First-principles data

methylated amorphous SiO2 (a model of SiOCH), with 2.8 Si-CH3 and 1.4 OH per nm², reaction O-H* + TiCl4 → O-TiCl3* + HCl, 1.45 nm² cell, gas at 10 Pa
functional: transition-state theory on r2SCAN+rVV10
remark: this method missed its lab check on sticking probabilities; one patch of a glass that a learned potential made; the slab may have a lower form
log10 of the net rate per site in s⁻¹, ignoring competing reactions (150 °C): 0.4
log10 of the net rate per site in s⁻¹, ignoring competing reactions (250 °C): 0.3
log10 of the net rate per site in s⁻¹, ignoring competing reactions (350 °C): 0.3
log10 of the net rate per site in s⁻¹, ignoring competing reactions (450 °C): 0.2